r2SCAN+rVV10 run on LaAlO₃ glass, reaction Al-O + NH3 → Al-NH2 + H-O of one molecule with one Al-O bond, at one 1.81 Å bond picked as typical, with the attacked Al bonded to 4 O, and the leaving O to 2 Al and 2 La at angles of 94°, 97° and 158° to the bond, before the molecule comes (remark: a learned potential made the glass) finished: partial charge of the attacked aluminum from Bader analysis = 2.46 e, atoms-in-molecules (AIM) net charge of the leaving oxygen = -1.62 e
r2SCAN+rVV10 run on HfAl₂O₅ glass, reaction Al-O + H2 → Al-H + H-O of one molecule with one Al-O bond, encounter complex before reaction at one 1.8 Å bond selected for a low-lying TS, attacked Al centre with 4 O ligands, departing O linked to 3 Al at 120° and 131° to that bond (remark: a learned potential made the glass; other bonds change too) finished: partial charge of the attacked aluminum from Bader analysis = 2.48 e, atoms-in-molecules (AIM) net charge of the leaving oxygen = -1.66 e, Bader charge on the attacking H atom of the molecule = -0.17 e, Bader charge of the transferred hydrogen = 0.14 e